Simulation summary

HSE06 on r²SCAN geometries gives an O atom (bonded to 1 In, 1 Ga and 2 Zn at 1.89 to 2.39 Å) in amorphous In-Ga-Zn oxide (In:Ga:Zn = 2:2:1) (defect-free, quenched sample 4) (remark: such values missed their lab check; a learned potential made the glass) a ¹⁷O C_Q of -2.42 MHz.

PBEsol predicts that Pca2_1 Hf0.5Zr0.5O2:(La,Y) with 3.12% La and 3.12% Y on the cation sublattice and 1.56% charge-compensating V_O on the O sublattice (σ = 0, single SQS configuration, Hf15Zr15LaYO63) has an average low-frequency dielectric constant at constant strain of 24.7, a static dielectric tensor component ε11 at fixed strain, with 1 along the long axis a of 21.8, an ε22^S (static) of 26.2 and a static relative permittivity εr along the polar c-axis at constant strain of 26.0.

DD-r²SCAN predicts that the V_Ga-V_N associate in wurtzite gallium mononitride (P63mc) (N↑ − N↓ equivalent to 1 μB at q = -1 and 0 μB at q = -2) (remark: such barriers missed their lab check, and real ones can be far lower) has a classical barrier for electron capture at charge state -1 (configuration-coordinate diagram) of 0.29 eV, a Marcus electron-capture barrier, q = -1 of 0.35 eV and a Marcus barrier for hole capture in charge state -2 of 0.85 eV.

LC-ωPBE-D3(BJ)/SMD//B3LYP-D4 with no outer waters and a literature proton hydration energy gives the loss of H⁺ from the neutral complex [RuO(O2)(OH)2(H2O)] to give [RuO(O2)(OH)3]⁻ in water (ligand, in any protonation state: peroxide) (remark: the same calculation in ωB97M-V/SMD missed its lab check; the method's mean absolute error on like measurements is 4.1 log units; a ligand is largely a radical, so the oxidation state is only formal) a pK_a at 25 °C of 3.3.

optB88-vdW//rev-vdW-DF2 gives the reaction Al(dmap)Cl* → AlCl* + dmap* on Al-terminated θ-CuAl2(001) (dmap: 1-dimethylamino-2-propoxide) (remark: this method puts whole depositions too far uphill) a ΔE_rxn (species adsorbed separately) of 0.48 eV.

HSE06 gives N on O's site in α-quartz GeO2 (P3121) (charge +1, spin 1, about C1 symmetry, nucleus: O with 2 Ge at 1.72 to 1.77 Å, 2.79 Å from the atom with the most spin) (remark: a lower, rearranged state exists) a PAW-sphere p spin population of the atom of 0.039 electrons.

HSE06 predicts that the H_i defect in zinc-blende gallium monoarsenide (F-43m) (charge state +1) (remark: from a small supercell, whose images affect the defect strongly; rough, as an atom is too loosely held to be harmonic) has a H–As stretching force constant for the nearest As atom of 14.2 eV/Å², a H–Ga stretching force constant for the nearest Ga atom of 0.9 eV/Å², a radial force constant kr between H and each of the 2nd to 4th closest neighbouring Ga atoms of 0.1 eV/Å² and a radial force constant kr between H and each of the 2nd to 4th closest neighbouring As atoms of 0.5 eV/Å².

HSE06 gives interstitial O near the interface of amorphous SiO2 on amorphous InGaZnO4 (1.1 Å into the amorphous InGaZnO4 from interface 2, bonded to 3 In at charge +2, bonded to 1 Ga + 2 Zn at charge -2) (remark: one site in one model; the defect moves or rebonds away from this site; this method missed its lab check) a Fermi contact coupling of 17O at the atom carrying the most spin, charge state +1 of -52.1 MHz.

HSE06 (partly with r²SCAN force constants) + T-matrix and Boltzmann transport gives interstitial Ni in alpha-Al2O3 (R-3c) (charge +2, 2 unpaired electrons, no free-carrier scattering, 1e20 defects/cm³, averaged over directions) (remark: the same calculation in r2SCAN missed its lab check on dopants that give free carriers; the defect's scattering is probably a little low; leaves out scattering by the defect's spin or reorientation) a lattice thermal conductivity (T = 300 K, boundary mean free path Λb = 20 nm) of 10.3 W/mK, a lattice thermal conductivity (T = 300 K, boundary mean free path Λb = 100 nm) of 16.3 W/mK and a lattice thermal conductivity (T = 300 K, boundary mean free path Λb = 1000 nm) of 24.1 W/mK.

LAK on r²SCAN geometries predicts that an H atom (of a hydroxyl; nearest O at 0.965 and 2.63 Å; its O has Zn at 2.03 Å (which has 4 O), Zn at 2.07 Å (4 O), In at 2.33 Å (6 O)) at interstitial H (charge +1; as a hydroxyl; nearest metals Zn at 2.6 Å, Zn at 2.6 Å, Zn at 2.7 Å, In at 2.9 Å and Ga at 3.1 Å) in amorphous InGaZnO4 cooled from the melt at 270 K/ps (remark: such values missed their lab check, which had only other elements; a learned potential made the glass) has a NQCC C_Q for ²H of 0.307 MHz and an asymmetry parameter η of the electric field gradient tensor of 0.04.

r²SCAN+rVV10 predicts that a single Ag adatom on Mo(110) (remark: this method missed its lab check on barriers) has a lowest-barrier direction's hop activation energy of 0.185 eV.

ωB97M-V/C-PCM//B3LYP-D4 predicts that the aqueous cleavage of the Si-N bond of Si(NH2)3-N(SiH3)2 (a cluster model of silicon nitride) by two HF (3 further explicit waters, etchant at 1 mol/L, its parts already together, associative path) (remark: this method missed its lab check) has a reactant-complex free energy at 25 °C, referenced to the free reactants of -0.3 kJ/mol, a Gibbs free energy of the first transition state (Si-F bond formation) relative to the separated reactants at 25 °C of 5.3 kJ/mol, a free energy of intermediate 1 (adduct) at 25 °C with respect to the separated reactants of -27.2 kJ/mol, a free energy of the second transition state (2 hydrogen transfers) with respect to the isolated reactants at 25 °C of -19.2 kJ/mol, a free energy of intermediate 2 (an adduct) with respect to the isolated reactants at 25 °C of -47.2 kJ/mol and a ΔG(TS3, Si–F formation) vs. separated reactants at 25 °C of -37.5 kJ/mol.

scalar-relativistic r²SCAN predicts that an isolated pair of neutral Ar and Ba atoms (lowest electronic state found, the interaction energy over the bare nuclei's repulsion) (remark: not checked against measurements) has an interatomic screening function at 3.25 Å separation of 3.74e-05, an interatomic screening function at 3.5 Å separation of 2.95e-05, an interatomic screening function at 3.75 Å separation of 2.43e-05 and an interatomic screening function at 4 Å separation of 1.83e-05.

a collision-limit estimate on ωB97M(2)//PBE0-D3(BJ) gives the gas-phase reaction ZrMe(NMe2)3 → ZrMe(NMe2)2 + NMe2 (remark: not checked against measurements) an upper limit of log10 k∞ (k∞ in s⁻¹) at 200 °C of -22.1, an upper limit of log10 k∞ (k∞ in s⁻¹) at 300 °C of -14.7 and an upper limit of log10 k∞ (k∞ in s⁻¹) at 400 °C of -9.5.

HSE06 on r²SCAN+rVV10 geometries gives rutile TiO2 with 2 La for Ti and 1 O vacancy in 8 formula units (lowest arrangement found, (101) film clamped to the lattice of MoO2, space group P1) (remark: not checked against measurements; the rutile cell is probably only metastable; the rutile cell is partly reconstructed; for one orientation of the dopants) a calculated electronic band gap of 4.48 eV.

rev-vdW-DF2 predicts that the CH3C adsorbate on the Al/Sc-terminated Al3Sc(111) facet has a Bader charge on the adsorbate (net) of -1.80 e, an adsorption-induced work function change at a coverage of one adsorbate per 1.16 nm² of -0.14 eV and a highest harmonic vibrational frequency of the adsorbate of 2974 cm-1.